{"compound": "Pd2GeSi", "space_group": "P21/m", "method": "DFT-r2SCAN", "E_form [eV/atom]": -0.47}
{"compound": "In2ScAlO6", "space_group": "P4/mmm", "method": "DFT-PBE", "E_form [eV/atom]": -1.78}
{"compound": "V2SSe3", "space_group": "P3m1", "method": "DFT-r2SCAN", "remark": "doubtful: it includes the strain energy of another functional's geometry", "E_form [eV/atom]": -0.86}
{"compound": "scheelite-type NaO4I", "method": "DFT-r2SCAN", "remark": "doubtful: it includes the strain energy of another functional's geometry", "E_form [eV/atom]": -0.79, "experimental value": "formation enthalpy -429 kJ/mol (298 K)"}
{"compound": "In2AlN2As", "space_group": "P3m1", "method": "SevenNet-0 (machine-learned potential)", "E_form [eV/atom]": -0.24}
{"compound": "PbGeO3", "space_group": "Cm", "method": "PBEsol+D3(BJ)", "remark": "doubtful: it includes the strain energy of another functional's geometry", "E_form [eV/atom]": -1.33}
{"compound": "SrZrSe3", "space_group": "P63/mmc", "method": "DFT-PBE", "remark": "doubtful: it includes the strain energy of another functional's geometry", "E_form [eV/atom]": -1.47}
{"compound": "CuAgCl2", "space_group": "P-4m2", "method": "DFT-PBE", "remark": "doubtful: it includes the strain energy of another functional's geometry", "E_form [eV/atom]": -0.42}
{"compound": "Ca3La3Sn2", "space_group": "Pmmm", "method": "DFT-PBE", "E_form [eV/atom]": -0.39}
{"compound": "In2GeSiO7", "space_group": "Cm", "method": "SevenNet-l3i5+D3(BJ) (machine-learned potential)", "E_form [eV/atom]": -2.00}
{"compound": "MoNbS3Se", "space_group": "Pm", "method": "r²SCAN+rVV10", "E_form [eV/atom]": -1.10}
{"compound": "KLaZr2O6", "space_group": "P4/mmm", "method": "optB88-vdW", "E_form [eV/atom]": -3.67}
{"compound": "Cs2HfVBr6", "space_group": "P-3m1", "method": "RPBE", "remark": "doubtful", "E_form [eV/atom]": -1.54}
{"compound": "LaB3O6", "space_group": "C2", "method": "MACE-MPA-0 (machine-learned potential)", "E_form [eV/atom]": -2.91}
{"compound": "Sr2TiHfO6", "space_group": "Amm2", "method": "revPBE", "remark": "doubtful: it includes the strain energy of another functional's geometry", "E_form [eV/atom]": -3.08}
{"compound": "InSbNAs", "space_group": "P3m1", "method": "DFT-PBEsol", "E_form [eV/atom]": 0.33}
{"compound": "PbZnTe2", "space_group": "R-3m", "method": "DFT-PBE", "remark": "doubtful: it includes the strain energy of another functional's geometry", "E_form [eV/atom]": -0.24}
{"compound": "Ni8Ge3Si", "space_group": "P-6m2", "method": "DFT-PBEsol", "E_form [eV/atom]": -0.39}
{"compound": "Ni3GeSi2", "space_group": "P21/m", "method": "DFT (LDA)", "remark": "doubtful: it includes the strain energy of another functional's geometry", "E_form [eV/atom]": -0.43}
{"compound": "PbSnCdSe3", "space_group": "I4mm", "method": "PET-OMAD-S (machine-learned potential)", "E_form [eV/atom]": -0.47}
{"compound": "SnCdHgSe3", "space_group": "P3m1", "method": "r²SCAN+SOC", "E_form [eV/atom]": -0.37}
{"compound": "Hf2TiNiSi4", "space_group": "Pm", "method": "DFT-PBE", "E_form [eV/atom]": -0.57}
{"compound": "Pb3ZrTi2O9", "space_group": "Cmmm", "method": "DFT-PBE", "remark": "doubtful: it includes the strain energy of another functional's geometry", "E_form [eV/atom]": -2.39}
{"compound": "Ta5Nb5Si6", "space_group": "I-4", "method": "AM05", "remark": "doubtful: it includes the strain energy of another functional's geometry", "E_form [eV/atom]": -0.73}